Calculated properties

When diffusion of the pair of substitutional Ti and a vacancy on Al sites along the Σ3 (112)[1-10] symmetric tilt grain boundary in CsCl-type RhAl is calculated with DFT (r2SCAN) (remark: not checked against measurements), the migration barrier (along [1-10]) is 2.27 eV, the migration barrier (along [11-1]) is 2.87 eV, the migration barrier in the easiest direction minus the bulk's is -0.63 eV and the migration barrier in the easiest direction minus the bulk's, plus the segregation energy is -0.68 eV. When vacancy-mediated Zn diffusion in Ni2Si (dinickel silicide) (space group Pnma) (Ni sublattice, paired with V_Ni, lattice parameters b < a < c) is calculated with PBEsol on r2SCAN geometries (remark: not checked against measurements; activation energies built on it missed their lab check), the migration barrier (along [010]) is 1.30 eV, the upper bound on the migration barrier (in all three dimensions) is 1.50 eV and the top of the highest hop in which the guest moves (above the lowest guest-vacancy pair) is 1.22 eV. We ran DFT-PBEsol on the Zr–vacancy pair moving on the B sublattice in cubic boron nitride (path: the lowest for long-range travel, charge -2) (remark: not checked against measurements) and found that its migration barrier is 4.86 eV, its migration volume (positive if pressure raises the barrier) is 1.2 Å³, its slope of the migration barrier with tensile biaxial strain in the (001) plane (minimum over orientations) is -153 meV/%, its slope of the migration barrier with tensile biaxial strain in the (001) plane (maximum over orientations) is 164 meV/%, its slope of the migration barrier with tensile strain under uniaxial stress along [110] (minimum over orientations) is -227 meV/% and its slope of the migration barrier with tensile strain under uniaxial stress along [110] (maximum over orientations) is 201 meV/%. When vacancy-mediated Cu diffusion in IrSi (iridium monosilicide) (space group Pnma) (Si sublattice, paired with V_Si, lattice parameters b < a < c) is calculated with optB86b-vdW on r2SCAN geometries (remark: not checked against measurements; activation energies built on it missed their lab check), the migration barrier (along [010]) is 0.69 eV, the upper bound on the migration barrier (in all three dimensions) is 1.55 eV and the top of the highest hop in which the guest moves (above the lowest guest-vacancy pair) is 0.38 eV. We ran DFT (r2SCAN) on diffusion of the interstitial F in bulk CsCl-type RuAl (remark: not checked against measurements) and found that its migration barrier is 0.12 eV. When Mg migration by the vacancy mechanism in Nb4N3 (space group I4/mmm) (on Nb's site, paired with a vacancy of Nb) is calculated with PBEsol on r2SCAN geometries (remark: not checked against measurements; activation energies built on it missed their lab check), the migration barrier (within the (001) plane) is 3.50 eV, the upper bound on the migration barrier (in all three dimensions) is 4.60 eV and the top of the highest hop in which the guest moves (above the lowest guest-vacancy pair) is 2.48 eV. We ran DFT-PBEsol on migration of the Au interstitial in anatase titania (path: the lowest for long-range travel, charge +3) (remark: not checked against measurements) and found that its migration barrier is 1.60 eV, its migration volume (positive if pressure raises the barrier) is 3.4 Å³, its slope of the migration barrier with tensile biaxial strain in the (001) plane is 30 meV/%, its slope of the migration barrier with tensile strain under uniaxial stress along [100] (minimum over orientations) is -65 meV/% and its slope of the migration barrier with tensile strain under uniaxial stress along [100] (maximum over orientations) is 90 meV/%. We ran PBEsol on r2SCAN geometries on vacancy-mediated Sc diffusion in W2C (tungsten semicarbide) (space group P-31m) (replacing tungsten, with a tungsten-site vacancy as its partner) (remark: not checked against measurements; activation energies built on it missed their lab check) and found that its migration barrier (within the (001) plane) is 3.27 eV, its upper bound on the migration barrier (in all three dimensions) is 3.43 eV and its top of the highest hop in which the guest moves (above the lowest guest-vacancy pair) is 2.40 eV. We ran DFT (r2SCAN) on migration of the Sb interstitial in WC (tungsten carbide) (space group P-6m2) (remark: not checked against measurements) and found that its migration barrier (within the (001) plane) is 4.26 eV, its upper bound on the migration barrier (in all three dimensions) is 5.92 eV and its solution energy at the highest saddle (against bulk Sb) is 17.48 eV. When vacancy-mediated K diffusion in TaC (tantalum monocarbide) (space group Fm-3m) (replacing tantalum, with a tantalum-site vacancy as its partner) is calculated with DFT (r2SCAN) (remark: not checked against measurements; activation energies built on it missed their lab check), the migration barrier (in all three dimensions) is 5.22 eV and the top of the highest hop in which the guest moves (above the lowest guest-vacancy pair) is 3.03 eV. When migration of the Cr interstitial in ZrSi2 (zirconium disilicide) (space group Cmcm) (c < a < b setting) is calculated with RPBE on r2SCAN geometries (remark: not checked against measurements), the migration barrier (within the (010) plane) is 3.40 eV, the upper bound on the migration barrier (in all three dimensions) is 5.60 eV and the solution energy at the highest saddle (against bulk Cr) is 3.81 eV. We ran optB86b-vdW on r2SCAN geometries on vacancy-mediated Ge diffusion in Sc-Al compound ScAl (space group Pm-3m) (replacing aluminum, with an aluminum-site vacancy as its partner) (remark: not checked against measurements; the whole cell distorts, so it may depend on the cell's size; an upper bound; activation energies built on it missed their lab check) and found that its migration barrier (in all three dimensions) is 2.53 eV and its top of the highest hop in which the guest moves (above the lowest guest-vacancy pair) is 2.02 eV. We ran RPBE on r2SCAN geometries on migration of the vanadium interstitial in Ti5Si3 (pentatitanium trisilicide) (space group P63/mcm) (remark: not checked against measurements) and found that its migration barrier (along [001]) is 0.39 eV, its migration barrier (in all three dimensions) is 2.03 eV and its solution energy at the highest saddle (against bulk V) is 2.84 eV. When vacancy-mediated Rh diffusion in TaN (tantalum mononitride) (space group P-62m) (replacing tantalum, with a tantalum-site vacancy as its partner) is calculated with optB86b-vdW on r2SCAN geometries (remark: not checked against measurements; activation energies built on it missed their lab check), the migration barrier (along [001]) is 3.48 eV, the upper bound on the migration barrier (within the (001) plane) is 4.32 eV, the upper bound on the migration barrier (in all three dimensions) is 4.46 eV and the top of the highest hop in which the guest moves (above the lowest guest-vacancy pair) is 0.92 eV. When Sb migration by the interstitial mechanism in NiSi (space group Pnma) (axes b < a < c) is calculated with RPBE on r2SCAN geometries (remark: not checked against measurements), the migration barrier (along [010]) is 1.69 eV, the migration barrier (in all three dimensions) is 2.13 eV and the solution energy at the highest saddle (against bulk Sb) is 6.14 eV. We ran optB86b-vdW on r2SCAN geometries on Rh migration by the vacancy mechanism in TaSi2 (space group P6222) (on Ta's site, paired with a vacancy of Ta) (remark: not checked against measurements; an upper bound; a lower path may be missing; activation energies built on it missed their lab check) and found that its migration barrier (in all three dimensions) is 5.28 eV and its top of the highest hop in which the guest moves (above the lowest guest-vacancy pair) is 3.44 eV.